Ba$_{2}$Ag$_{3}$Al$_{4}$Sn [C222, orthorhombic], In substituting for Al (site 3 of 3), 1 in every 12 substituted by r2SCAN -> a-axis length 6.513 Å, unit-cell edge length b 6.540 Å, unit-cell edge length c 11.52 Å, mean distance between the dopant and its 5 nearest neighbours 2.967 Å, relative change in volume per atom 1.280 %
ZrSnS$_{2}$Se$_{2}$ [P-1, triclinic], Ga substituting for Sn, 1 in every 4 substituted by r2SCAN+D3(BJ) -> a-axis length 3.672 Å, unit-cell edge length b 6.548 Å, unit-cell edge length c 12.70 Å, mean distance between the dopant and its 6 nearest neighbours 2.628 Å, relative change in volume per atom -1.172 %
ZnSbI [C2/c, monoclinic] by r2SCAN+D3(BJ) -> a-axis length 4.592 Å, unit-cell edge length b 21.22 Å, unit-cell edge length c 4.163 Å
ordered Cs$_{0.5}$Na$_{2.5}$As [Immm, orthorhombic] by PBEsol -> a-axis length 5.002 Å, unit-cell edge length b 8.889 Å, unit-cell edge length c 11.68 Å, crystal density 2.544 g/cm³, mean nearest-neighbour (NN) spacing 3.030 Å, average distance between Cs and its 8 nearest neighbours 3.907 Å